Calculated properties

formula	symmetry	functional	⟨ε_∞⟩	directionally averaged long-wavelength refractive index
CsRb3Au2HCl	Pm, No. 6	DFT-PBEsol	3.481	1.866